DFT results

We ran DD-PBE0 on HSE06 geometries on substitutional C paired with C at an interstitial site (C_Si–Cᵢ) in diamond cubic Si in Fd3̄m (charge -1, spin 1/2, about C2v symmetry, nucleus: Si with 1 C at 1.85 Å and 3 Si at 2.34 to 2.43 Å, 2.77 Å from the atom with the most spin, mean of 2 alike) (remark: the isotropic part lacks core polarization) and found that its isotropic hyperfine interaction with the ²⁹Si nucleus is -120 MHz and its ²⁹Si anisotropic HFCC A_aniso (A∥ = A_iso + 2A_aniso) is -5.27 MHz.